Within r2SCAN with HSE06 band edges, TaN on c-BN(110) (remark: this method failed its lab check) is found to have an electron barrier height of 3.12 eV and a hole barrier height of 2.66 eV.
a film of VIr3 on c-BN(001) was studied in r2SCAN with HSE06 band edges (remark: this method failed its lab check), where its electron barrier height equals 3.34 eV and its hole barrier height equals 2.44 eV.
the Pt(001)/Ti-terminated PbTiO3(100) (tetragonal perovskite structure) interface was studied in r2SCAN+rVV10 with HSE06 band edges, where its electron barrier height equals 1.43 eV.
P63/mmc Ta2GaC(0001) on P3121 GaPO4(0001) was studied in r2SCAN+rVV10 with HSE06 band edges (remark: this method failed a lab check: a barrier's change between two metals on one substrate), where its electron barrier height equals 1.80 eV and its hole barrier height equals 4.91 eV.
the cubic HfN(100)/orthorhombic BaSi2O5(100) contact was studied in r2SCAN+rVV10 with HSE06 band edges (remark: this method failed a lab check: a barrier's change between two metals on one substrate), where its electron barrier height equals 0.28 eV and its hole barrier height equals 6.40 eV.
the orthorhombic Nb3B4(001)/pyrochlore Ca2Ta2O7(100) contact was studied in r2SCAN+rVV10 with HSE06 band edges (remark: this method failed a lab check: a barrier's change between two metals on one substrate), where its electron barrier height equals 1.51 eV and its hole barrier height equals 2.21 eV.
Pbam Ru5Si3(110) on Fm-3m Li2Te(111) was studied in r2SCAN+rVV10 with HSE06 band edges (remark: this method failed a lab check: a barrier's change between two metals on one substrate), where its electron barrier height equals 0.87 eV and its hole barrier height equals 2.05 eV.
Within r2SCAN with HSE06 band edges, a film of Yb3Si5 on AlN(0001) (remark: this method failed its lab check) is found to have an electron barrier height of 2.22 eV and a hole barrier height of 3.38 eV.
a film of ScIr on SiGe(001) was studied in r2SCAN with HSE06 band edges (remark: this method failed its lab check), where its electron barrier height equals 0.41 eV and its hole barrier height equals 0.62 eV.
Within r2SCAN with HSE06 band edges, a film of Er3Si5 on AlAs(110) (remark: this method failed a lab check: a barrier's change between two contacts on one III–V crystal; this method failed a lab check: a barrier's change between two nitrides or other such compounds on Si or Ge; 4f levels left out) is found to have an electron barrier height of 0.64 eV and a hole barrier height of 1.35 eV.
the Ag(111)/Sn-terminated CaSnO3(010) (orthorhombic perovskite structure) interface was studied in r2SCAN+rVV10 with HSE06 band edges, where its electron barrier height equals 1.33 eV.
Within r2SCAN with HSE06 band edges, a film of VRh on c-BN(110) (remark: this method failed its lab check) is found to have an electron barrier height of 3.03 eV and a hole barrier height of 2.75 eV.